Simulation summary

crystal, space group, functional, theoretical band gap [eV]
NaGeSbO5, C2/c, HSE06 hybrid DFT, 4.14